DFT results

* LuNiGa5 (P4/mmm, tetragonal), +1.5% biaxial strain in the (001) plane: PBEsol density of states within about 0.2 eV of the Fermi level 0.363 states/eV per atom, energy relative to the unstrained cell 3.943 meV/atom, mean in-plane stress, positive in tension 2.500 GPa
* Ta4TiAl3 (Fmmm): r2SCAN volume 16.9 Å³ per atom